First-principles data

When SrFeSbO5 in C2/c, no. 15 is calculated with harmonic phonons in HSE06 (as a correction to r2SCAN's, with PBEsol+U's Born charges), the mean phonon frequency by HSE06 is 360 cm⁻¹, the zero-point energy by HSE06 is 66.9 meV per atom, the lowest phonon among the waves that double the cell (negative if imaginary) by HSE06 is 42 cm⁻¹, the top of the phonon spectrum by HSE06 is 830 cm⁻¹, the root-mean-square displacement of Sr along one axis at 0 K by HSE06 is 0.0429 Å and the mean force constant of Sr by HSE06 is 114.1 N/m. When Ba2CrO5 in C2/m, no. 12 is calculated with r2SCAN0, the calculated band gap is 3.58 eV. We ran Boltzmann equation in r2SCAN+rVV10, with S's mass set to 79 on β-GaS in P63/mmc (temperature: 300, mass of: S, mass: 79.0) and found that its share of the lattice thermal conductivity that is tunnelling between modes at 300 K by the Boltzmann equation in r2SCAN, with one element's mass changed is 0.16 %, its share of the heat-carrying phonons' scattering that is by four-phonon collisions at 300 K by the Boltzmann equation in r2SCAN, with one element's mass changed is 11.5 %, its free path beyond which half of the heat is carried at 300 K by the Boltzmann equation in r2SCAN, with one element's mass changed is 119.4 nm, its lattice thermal conductivity along a at 300 K by the Boltzmann equation in r2SCAN, with one element's mass changed is 34.21 W/(m K), its lattice thermal conductivity along b at 300 K by the Boltzmann equation in r2SCAN, with one element's mass changed is 34.21 W/(m K) and its lattice thermal conductivity along c at 300 K by the Boltzmann equation in r2SCAN, with one element's mass changed is 2.17 W/(m K). When BaTi4O9 in Pmmn, no. 59 is calculated with r²SCAN, the density-of-states mass of the electrons is 2.86 mₑ, the density-of-states mass of the holes is 8.61 mₑ, the electrons' least distance to the next band, among the states near their edge is 0.00 eV, the electron mass in the lightest direction is 1.14 mₑ, the electron mass in the heaviest direction is 5.61 mₑ and the distance from the electrons' edge to the other spin's is 0.00 eV. We ran r²SCAN on Lu4Ru7Ge6 in Im-3m, no. 229 and found that its magnetic moment is 0.00 μB/atom. When MgHgTe2 in I-42d, no. 122 (temperature: 300) is calculated with HSE, the lattice thermal conductivity in its best direction at 300 K by the Boltzmann equation in HSE06 is 1.23 W/(m K), the mean lattice thermal conductivity with one isotope of each element at 300 K by the Boltzmann equation in HSE06 is 1.24 W/(m K), the share of the heat-carrying phonons' scattering that is by four-phonon collisions at 300 K by the Boltzmann equation in HSE06 is 26.0 %, the free path beyond which half of the heat is carried at 300 K by the Boltzmann equation in HSE06 is 94.0 nm, the lattice thermal conductivity along a at 300 K by the Boltzmann equation in HSE06 is 1.23 W/(m K) and the lattice thermal conductivity along b at 300 K by the Boltzmann equation in HSE06 is 1.23 W/(m K). When LaCrO4Cl in C2/m, no. 12 is calculated with r2SCAN+U, the magnetic moment is 0.00 μB/atom. We ran HSE on CaGeTe2 in P4/mmm, no. 123 (remark: without LO-TO splitting) and found that its highest zone-center phonon is 199 cm-1. We ran r²SCAN on Sc2CuSe in Cmcm, no. 63 and found that its phonon-limited resistivity at 300 K along the best direction in r2SCAN, with any correction for spin-orbit coupling is 28.31 μΩ cm. We ran anisotropic Eliashberg theory in r2SCAN on Ti4CN3 in Pm-3m and found that its superconducting temperature by anisotropic Eliashberg theory in r2SCAN, with any correction for spin-orbit coupling is 6.2 K. We ran r²SCAN on Mn3Ru in Cmcm and found that its bulk modulus is 126 GPa. When SrPa2O6 in P-3m1, no. 164 is calculated with rev-vdW-DF2, the formation energy is -3.75 eV/atom. When K3Cu(CN)4 in R3c, no. 161 is calculated with r2SCAN+rVV10, the formation energy is -0.34 eV/atom. We ran linear response in r2SCAN on Pd8GaGe2 in C2/m, no. 12 and found that its electron-phonon coupling λ in r2SCAN is 0.49. When the Ag4Se5S (111) surface in Pmmn, no. 59 is calculated with r²SCAN (remark: perhaps lowered by a distortion), the surface energy is 0.27 J/m2. We ran DD-r2SCANH with spin-orbit coupling on Mg3MoO6 in R-3, no. 148 and found that its calculated band gap is 4.69 eV. We ran r²SCAN on Ti5Tl in R32 and found that its density is 6.81 g/cm³, its energy above competing phases is 73 meV/atom, its cohesive energy is 4.23 eV/atom and its states at Fermi level is 0.55 per eV per atom. We ran r2SCAN+rVV10 on KAu3Ga4 in P4/mmm, no. 123 and found that its formation energy is -0.25 eV/atom. When CaRhGe in P4/nmm, no. 129 (spin-orbit: if heavy) is calculated with isotropic Eliashberg theory in r2SCAN, the superconducting temperature by isotropic Eliashberg theory is 0.0 K. When Al2SbP in P-4m2, no. 115 (window: 150 450) is calculated with HSE, the strongest Raman line between 150 and 450 cm⁻¹ in HSE06 is 375 cm⁻¹, the scattering efficiency of the strongest Raman line between 150 and 450 cm⁻¹ in HSE06 is 1545.7 10⁻⁹ per cm and steradian, the scattering efficiency of all the Raman lines between 150 and 450 cm⁻¹, longitudinal ones aside, in HSE06 is 2317.4 10⁻⁹ per cm and steradian, the share of the strongest Raman line between 150 and 450 cm⁻¹ in the spectrum's area, in HSE06 is 66 % and the highest vibration at Γ, without the longitudinal shift, in HSE06 is 389 cm⁻¹. Experimentally, HfSe2 (P-3m1) has a density of 7.46 g/cm³. We ran r²SCAN on 1T-HfSe2 in P-3m1 and found that its density is 7.04 g/cm³, its energy above competing phases is -231 meV/atom and its cohesive energy is 5.39 eV/atom. When Si2BP in I-42d, no. 122 is calculated with r2SCAN+rVV10, the formation energy is -0.21 eV/atom. When Ag2MgGeS4 in I-4, no. 82 is calculated with HSE, the calculated least direct gap is 2.46 eV, the density is 4.05 g/cm³ and the energy above competing phases is -14 meV/atom. We ran r²SCAN on Ti3Ni4P4 in Pm, no. 6 and found that its width of the hyperbolic range of photon energy is 0.00 eV, its chroma C* is 1, its lightness L* is 76, its redness a* is 1, its yellowness b* is 0.6 and its share of sunlight that a flat surface absorbs is 46 %.